First-principles data

## bare molybdenum(110), reaction MoOCl4 → MoOCl3* + Cl* at a full inhibitor layer of 3-hexyne (bound by hexyne → C6H9* + ½ H2; 3.3 per nm²), lateral cell area: 1.54 nm²
rev-vdW-DF2//r²SCAN+rVV10 results
remark: not checked against measurements; a product has no bond to the surface, and might desorb
reaction energy (from the separated reactants to the adsorbed products): -1.80 eV

## surface reaction HCOOH_ads → COOH_ads + H_ads on Ru(0001) with 9.8 × 10¹⁴ cm⁻² of preadsorbed CO, simulation cell of 1.02 nm² in the surface plane
r²SCAN+rVV10//rev-vdW-DF2 results
remark: not checked against measurements
reaction energy (each species adsorbed separately): -0.05 eV

## amorphous SiO2 with 4.1 OH per 100 Å² of surface, reaction O-H* + Hf(NMe2)4 → O-Hf(NMe2)3* + HNMe2 (Hf(NMe2)4 = tetrakis(dimethylamido)hafnium) at a full inhibitor layer of (3-aminopropyl)triethoxysilane (bound by APTES + H* → SiC7H18NO2* + C2H6O; 1.4 per nm²), lateral cell area: 1.45 nm²
optB88-vdW//r²SCAN+rVV10 results
remark: not checked against measurements; one patch of a glass that a learned potential made; the slab has a lower form
reaction energy (from the separated reactants to the adsorbed products): -0.84 eV
reaction energy (from the separated reactants to the separated products): -1.05 eV

## reaction hfac* + HI* → Hhfac* + I* on Rh(111), Hhfac: hexafluoroacetylacetone (enol), hfac: hexafluoroacetylacetonate
optB88-vdW//rev-vdW-DF2 results
remark: not checked against measurements
reaction energy (each species adsorbed separately): -1.87 eV

## a-Si3N4 surface bearing 4.3 NH2 groups and 4.3 NH groups per nm², reaction [C4H11O3Si]* + Mo(CO)6 → [C4H11O3Si]Mo(CO)5* + CO at a full inhibitor layer of butyltrihydroxysilane (bound by Si(nBu)(OH)3 + NH2* → SiC4H11O3* + NH3; 3.4 per nm²), lateral cell area: 1.16 nm²
rev-vdW-DF2//r²SCAN+rVV10 results
remark: not checked against measurements; its edge-sharing tetrahedra may be unusually reactive; one patch of a glass that a learned potential made; the separated products may be too high; the slab has a lower form
reaction energy (from the separated reactants to the separated products): 1.40 eV

## reaction Ir(EtCp)(CO)* → Ir(EtCp)* + CO* on Ir(111)
optB88-vdW//rev-vdW-DF2 results
remark: this method puts whole depositions too far uphill
reaction energy (each species adsorbed separately): -0.29 eV

## TiI2* dissociation to TiI* + I* on the TiN(100) surface exposing both N and Ti
optB88-vdW//rev-vdW-DF2 results
remark: this method puts whole depositions too far uphill
reaction energy (each species adsorbed separately): 1.13 eV

## step Al(acac)Cl_ads → Al(acac)_ads + Cl_ads on the Al/Ni-terminated NiAl(110) slab, acac: acetylacetonate
RPBE//rev-vdW-DF2 results
remark: this method puts whole depositions too far uphill
reaction energy (each species adsorbed separately): 0.58 eV